Calculated properties

A freestanding sheet of ordered Sn0.5Ge0.5S0.5Se0.5 in P21/m (1 layer) was studied in r2SCAN+rVV10, where its formation energy equals -0.32 eV atom⁻¹.
The (11-20) face of BaPdAs (barium palladium arsenide) in P-6m2 (6.5 Å film) was studied in TM, where its vacuum work function equals 3.05 eV.